crystal & functional & hole barrier from the first layer into the second [eV] & computed first layer's gap [eV] & computed second layer's gap [eV] \\
\hline
junction between Ge and Al₀.₈₇₅Ga₀.₁₂₅As₀.₆₈₇₅P₀.₃₁₂₅, coherently strained to (110)-oriented Ge & HSE06 with spin–orbit coupling & 1.283 & 0.716 & 1.982 \\
BaZrO3/SrZr0.75Sn0.25O3 on SrZr0.75Sn0.25O3(001) & a dielectric-dependent hybrid with spin–orbit coupling & 0.160 & 5.297 & 6.239 \\
junction between ZnSe₀.₆₈₇₅S₀.₃₁₂₅ and Ge, coherently strained to (110)-oriented Ge & HSE06 with spin–orbit coupling & -1.649 & 2.382 & 0.716 \\
junction between BaGe₀.₅Sn₀.₅O₃ and Na₀.₅K₀.₅TaO₃, coherently strained to (001)-oriented SrTiO₃ & a dielectric-dependent hybrid with spin–orbit coupling & 0.050 & 2.625 & 4.009 \\